Computed values

Formula; Symmetry; Functional; Result
rhombohedral ordered YTe0.5S0.5; R3m; r²SCAN+rVV10; "Y 4d partial density of states at the Fermi level per eV per Y atom 0.15; Te 5s partial density of states at the Fermi level per eV per Te atom 0.002; Te 5p partial density of states at the Fermi level per eV per Te atom 0.014; S 3p partial density of states at the Fermi level per eV per S atom 0.011"
orthorhombic MoTa2Zr; Immm; r²SCAN; "Zr 4d partial density of states at the Fermi level per eV per Zr atom 0.70; Ta 5d partial density of states at the Fermi level per eV per Ta atom 0.94; Mo 4d partial density of states at the Fermi level per eV per Mo atom 0.70"